Simulation summary

Crystal; Case; Method; Remark; Energy as a hydroxyl beside two trapped electrons less that as a hydride (charge -1) [eV]
H_i in a-Sn-Zn-O (Sn:Zn = 1:1); avg. over sites; HSE06 (relaxed in HSE06); "a learned potential made the glass; not checked against measurements; some of its traps are shallow in r2SCAN, and may ionise in a larger cell"; -0.80
hydrogen interstitial (H_i) in a-Al-Sn-Zn-O with Al:Sn:Zn = 1:2:4; avg. over sites; r²SCAN; "a learned potential made the glass; not checked against measurements; some of its traps are shallow in r2SCAN, and may ionise in a larger cell"; -0.66